GFN1-xTB (tight binding) predicts that ordered AlAs0.875Sb0.125 (P-4m2, no. 115) has a shear modulus (Hill average) of 26.17 GPa, a Young's modulus (Hill average) of 69.57 GPa, an elastic constant C11 of 110.1 GPa, an elastic constant C12 of 37.44 GPa, an elastic constant C13 of 57.07 GPa and an elastic constant C33 of 88.11 GPa.
PET-OMat-S (machine-learned potential) gives BeCN2 (I-4m2) a shear modulus (Hill average) of 36.90 GPa, a Young's modulus (Hill average) of 100.3 GPa, an elastic constant C11 of 203.9 GPa, an elastic constant C12 of 6.45 GPa, an elastic constant C13 of 81.60 GPa and an elastic constant C33 of 445.6 GPa.
SevenNet-0 (machine-learned potential) gives Ta2Mo3 (I4/mmm, no. 139) a shear modulus (Hill average) of 41.85 GPa, a Young's modulus (Hill average) of 118.5 GPa, an elastic constant C11 of 294.6 GPa, an elastic constant C12 of 216.9 GPa, an elastic constant C13 of 200.2 GPa and an elastic constant C33 of 285.0 GPa.
MEAM (force field) gives Mn2Fe3 (Fmmm, no. 69) a shear modulus (Hill average) of 66.83 GPa, a Young's modulus (Hill average) of 175.8 GPa, a Poisson's ratio (Hill average) of 0.315, a longitudinal speed of sound in a polycrystal of 5.668 km/s, a transverse speed of sound in a polycrystal of 2.946 km/s and an elastic Debye temperature of 429.1 K.